Calculated properties

amorphous InGaZnO4, O atom (bonded to 2 In, 1 Ga and 1 Zn; 3.33 Å from the defect) at interstitial H (charge -1; as a hydroxyl; nearest metals Zn at 2.3 Å, Ga at 2.4 Å, Zn at 2.6 Å, Ga at 2.7 Å and Zn at 2.7 Å) | r2SCAN (remark: such values missed their lab check; a learned potential made the glass; the structure isn't a minimum in HSE06; it may ionize in a larger cell; metals trap two of the electrons, and in HSE06 such forms are almost never as stable as charge +1; includes a lasting rearrangement of the glass; the sign means little, as η is near 1) | quadrupole coupling C_Q of ¹⁷O: -2.58 MHz | field-gradient asymmetry η: 0.95